Task: estimate the rev-vdW-DF2 result for Al(CH3)2 adsorbed on the Al/Ni-terminated NiAl(110) surface.
Answer: shortest interfacial Al–Ni bond, adsorbate Al to surface Ni 2.54 angstrom, minimum Al-Al bond length between adsorbate and surface 2.91 angstrom, intramolecular Al–C bond length of the adsorbed species 1.99 angstrom and intramolecular C–H bond length of the adsorbed species 1.10 angstrom